Simulation summary

Y3Sc2InN6, slab model of the (010) surface, approximately 7 Å in thickness, {110}-oriented with respect to the parent tetragonal axes / DFT (PBEsol) / calculated band gap: 0.72 eV